[HSE06 hybrid DFT] SrCaSi [F-43m]: calculated Eg = 0.9 eV